Computed values

Ti2Pd2Sn [R-3m, no. 166] was studied in r²SCAN, where its bare plasma frequency ωpl equals 2.79 eV, its √⟨v_F²⟩ equals 3.25 ×10⁵ m/s, its ρλ equals 22.3 ×10⁻¹⁶ Ω m², its ħω_p,min equals 2.32 eV, its plasma frequency along the direction where it is highest equals 2.99 eV and its electrical resistivity times electron mean free path (ρ·λ) for transport along the best axis equals 19.9 ×10⁻¹⁶ Ω m². Within r²SCAN, Y5Al [P4/mmm, no. 123] is found to have a bare plasma frequency ωpl of 2.58 eV, a √⟨v_F²⟩ of 3.23 ×10⁵ m/s, a ρλ of 25.4 ×10⁻¹⁶ Ω m², a ħω_p,min of 0.95 eV, a plasma frequency along the direction where it is highest of 3.09 eV and an electrical resistivity times electron mean free path (ρ·λ) for transport along the best axis of 17.8 ×10⁻¹⁶ Ω m². Within r²SCAN, MgGa [Cmcm, no. 63] is found to have a bare plasma frequency ωpl of 6.66 eV, a √⟨v_F²⟩ of 10.7 ×10⁵ m/s, a ρλ of 12.6 ×10⁻¹⁶ Ω m², a ħω_p,min of 4.86 eV, a plasma frequency along the direction where it is highest of 7.86 eV and an electrical resistivity times electron mean free path (ρ·λ) for transport along the best axis of 9.74 ×10⁻¹⁶ Ω m². Within r²SCAN, ThZnGe2 [I4/mmm] is found to have a bare plasma frequency ωpl of 2.68 eV, a √⟨v_F²⟩ of 7.02 ×10⁵ m/s, a ρλ of 52.5 ×10⁻¹⁶ Ω m², a ħω_p,min of 1.46 eV, a plasma frequency along the direction where it is highest of 3.11 eV and an electrical resistivity times electron mean free path (ρ·λ) for transport along the best axis of 40.8 ×10⁻¹⁶ Ω m². Mg6Pt [Cmcm, no. 63] was studied in r²SCAN, where its bare plasma frequency ωpl equals 5.39 eV, its √⟨v_F²⟩ equals 8.10 ×10⁵ m/s, its ρλ equals 14.7 ×10⁻¹⁶ Ω m², its ħω_p,min equals 4.54 eV, its plasma frequency along the direction where it is highest equals 5.97 eV and its electrical resistivity times electron mean free path (ρ·λ) for transport along the best axis equals 12.8 ×10⁻¹⁶ Ω m². Sc3As [Cmcm, no. 63] was studied in r²SCAN, where its bare plasma frequency ωpl equals 1.77 eV, its √⟨v_F²⟩ equals 1.87 ×10⁵ m/s, its ρλ equals 32.8 ×10⁻¹⁶ Ω m², its ħω_p,min equals 0.89 eV, its plasma frequency along the direction where it is highest equals 2.57 eV and its electrical resistivity times electron mean free path (ρ·λ) for transport along the best axis equals 16.8 ×10⁻¹⁶ Ω m². Within r²SCAN, Ti4InSn [C2/m] is found to have a bare plasma frequency ωpl of 3.31 eV, a √⟨v_F²⟩ of 3.43 ×10⁵ m/s, a ρλ of 16.7 ×10⁻¹⁶ Ω m², a ħω_p,min of 1.77 eV, a plasma frequency along the direction where it is highest of 4.81 eV and an electrical resistivity times electron mean free path (ρ·λ) for transport along the best axis of 8.82 ×10⁻¹⁶ Ω m². Within r2SCAN+rVV10, BaPd2BiSb [P21/m, no. 11] is found to have a bare plasma frequency ωpl of 3.91 eV, a √⟨v_F²⟩ of 5.36 ×10⁵ m/s, a ρλ of 18.8 ×10⁻¹⁶ Ω m², a ħω_p,min of 1.94 eV, a plasma frequency along the direction where it is highest of 4.60 eV and an electrical resistivity times electron mean free path (ρ·λ) for transport along the best axis of 13.8 ×10⁻¹⁶ Ω m². Within r²SCAN, YMgAl [P63/mmc, no. 194] is found to have a bare plasma frequency ωpl of 3.01 eV, a √⟨v_F²⟩ of 5.54 ×10⁵ m/s, a ρλ of 34.6 ×10⁻¹⁶ Ω m², a ħω_p,min of 2.85 eV, a plasma frequency along the direction where it is highest of 3.31 eV and an electrical resistivity times electron mean free path (ρ·λ) for transport along the best axis of 30.5 ×10⁻¹⁶ Ω m². Zr3CuAl3Ge2 [P-62m, no. 189] was studied in r²SCAN, where its bare plasma frequency ωpl equals 1.28 eV, its √⟨v_F²⟩ equals 2.59 ×10⁵ m/s, its ρλ equals 85.0 ×10⁻¹⁶ Ω m², its ħω_p,min equals 1.17 eV, its plasma frequency along the direction where it is highest equals 1.33 eV and its electrical resistivity times electron mean free path (ρ·λ) for transport along the best axis equals 78.7 ×10⁻¹⁶ Ω m². Within r²SCAN, Zr4FeIr [I422, no. 97] is found to have a bare plasma frequency ωpl of 2.28 eV, a √⟨v_F²⟩ of 2.25 ×10⁵ m/s, a ρλ of 24.1 ×10⁻¹⁶ Ω m², a ħω_p,min of 2.25 eV, a plasma frequency along the direction where it is highest of 2.34 eV and an electrical resistivity times electron mean free path (ρ·λ) for transport along the best axis of 23.9 ×10⁻¹⁶ Ω m². Zr2VPdN [P4/mmm, no. 123] was studied in r²SCAN, where its bare plasma frequency ωpl equals 3.02 eV, its √⟨v_F²⟩ equals 4.04 ×10⁵ m/s, its ρλ equals 24.6 ×10⁻¹⁶ Ω m², its ħω_p,min equals 1.96 eV, its plasma frequency along the direction where it is highest equals 3.43 eV and its electrical resistivity times electron mean free path (ρ·λ) for transport along the best axis equals 20.1 ×10⁻¹⁶ Ω m². Hf4ZrGa [C2/m, no. 12] was studied in r²SCAN, where its bare plasma frequency ωpl equals 3.09 eV, its √⟨v_F²⟩ equals 3.04 ×10⁵ m/s, its ρλ equals 16.9 ×10⁻¹⁶ Ω m², its ħω_p,min equals 2.81 eV, its plasma frequency along the direction where it is highest equals 3.56 eV and its electrical resistivity times electron mean free path (ρ·λ) for transport along the best axis equals 12.9 ×10⁻¹⁶ Ω m². Ba2UBe2P4 [C2/m, no. 12] was studied in r²SCAN, where its bare plasma frequency ωpl equals 0.99 eV, its √⟨v_F²⟩ equals 2.38 ×10⁵ m/s, its ρλ equals 145 ×10⁻¹⁶ Ω m², its ħω_p,min equals 0.69 eV, its plasma frequency along the direction where it is highest equals 1.22 eV and its electrical resistivity times electron mean free path (ρ·λ) for transport along the best axis equals 116 ×10⁻¹⁶ Ω m². Zr4Co2AsP [Pm, no. 6] was studied in r²SCAN, where its bare plasma frequency ωpl equals 2.12 eV, its √⟨v_F²⟩ equals 2.12 ×10⁵ m/s, its ρλ equals 24.8 ×10⁻¹⁶ Ω m², its ħω_p,min equals 1.87 eV, its plasma frequency along the direction where it is highest equals 2.24 eV and its electrical resistivity times electron mean free path (ρ·λ) for transport along the best axis equals 22.1 ×10⁻¹⁶ Ω m². Zr2RuGe2 [C2/m, no. 12] was studied in r²SCAN, where its bare plasma frequency ωpl equals 2.58 eV, its √⟨v_F²⟩ equals 3.61 ×10⁵ m/s, its ρλ equals 28.2 ×10⁻¹⁶ Ω m², its ħω_p,min equals 2.36 eV, its plasma frequency along the direction where it is highest equals 2.84 eV and its electrical resistivity times electron mean free path (ρ·λ) for transport along the best axis equals 26.0 ×10⁻¹⁶ Ω m². Sr3CaIr2O9 [P21/c, no. 14] was studied in r²SCAN, where its bare plasma frequency ωpl equals 1.50 eV, its √⟨v_F²⟩ equals 2.47 ×10⁵ m/s, its ρλ equals 56.3 ×10⁻¹⁶ Ω m², its ħω_p,min equals 0.70 eV, its plasma frequency along the direction where it is highest equals 1.81 eV and its electrical resistivity times electron mean free path (ρ·λ) for transport along the best axis equals 38.8 ×10⁻¹⁶ Ω m². Within r²SCAN, Cu2InSi [P21/m] is found to have a bare plasma frequency ωpl of 6.24 eV, a √⟨v_F²⟩ of 9.22 ×10⁵ m/s, a ρλ of 12.5 ×10⁻¹⁶ Ω m², a ħω_p,min of 5.88 eV, a plasma frequency along the direction where it is highest of 6.73 eV and an electrical resistivity times electron mean free path (ρ·λ) for transport along the best axis of 10.9 ×10⁻¹⁶ Ω m². Within r²SCAN, Ta6VW [Cmmm, no. 65] is found to have a bare plasma frequency ωpl of 4.26 eV, a √⟨v_F²⟩ of 3.50 ×10⁵ m/s, a ρλ of 10.6 ×10⁻¹⁶ Ω m², a ħω_p,min of 4.01 eV, a plasma frequency along the direction where it is highest of 4.45 eV and an electrical resistivity times electron mean free path (ρ·λ) for transport along the best axis of 9.88 ×10⁻¹⁶ Ω m². YAu8Al4 [I4/mmm, no. 139] was studied in r²SCAN, where its bare plasma frequency ωpl equals 5.09 eV, its √⟨v_F²⟩ equals 7.00 ×10⁵ m/s, its ρλ equals 14.3 ×10⁻¹⁶ Ω m², its ħω_p,min equals 4.62 eV, its plasma frequency along the direction where it is highest equals 5.92 eV and its electrical resistivity times electron mean free path (ρ·λ) for transport along the best axis equals 11.1 ×10⁻¹⁶ Ω m². Within r²SCAN, ZrPt7 [I4/mmm] is found to have a bare plasma frequency ωpl of 4.07 eV, a √⟨v_F²⟩ of 3.20 ×10⁵ m/s, a ρλ of 12.1 ×10⁻¹⁶ Ω m², a ħω_p,min of 2.82 eV, a plasma frequency along the direction where it is highest of 4.57 eV and an electrical resistivity times electron mean free path (ρ·λ) for transport along the best axis of 10.1 ×10⁻¹⁶ Ω m². Within r²SCAN, Sr2Zn2GeSi [P-6m2] is found to have a bare plasma frequency ωpl of 1.58 eV, a √⟨v_F²⟩ of 3.67 ×10⁵ m/s, a ρλ of 87.8 ×10⁻¹⁶ Ω m², a ħω_p,min of 0.79 eV, a plasma frequency along the direction where it is highest of 1.85 eV and an electrical resistivity times electron mean free path (ρ·λ) for transport along the best axis of 66.8 ×10⁻¹⁶ Ω m². TaMo10 [C2/m, no. 12] was studied in r²SCAN, where its bare plasma frequency ωpl equals 6.76 eV, its √⟨v_F²⟩ equals 7.67 ×10⁵ m/s, its ρλ equals 8.73 ×10⁻¹⁶ Ω m², its ħω_p,min equals 6.49 eV, its plasma frequency along the direction where it is highest equals 7.10 eV and its electrical resistivity times electron mean free path (ρ·λ) for transport along the best axis equals 8.25 ×10⁻¹⁶ Ω m². YCo6Zn6 [Immm, no. 71] was studied in r²SCAN, where its bare plasma frequency ωpl equals 4.02 eV, its √⟨v_F²⟩ equals 5.48 ×10⁵ m/s, its ρλ equals 19.0 ×10⁻¹⁶ Ω m², its ħω_p,min equals 3.33 eV, its plasma frequency along the direction where it is highest equals 5.09 eV and its electrical resistivity times electron mean free path (ρ·λ) for transport along the best axis equals 13.4 ×10⁻¹⁶ Ω m².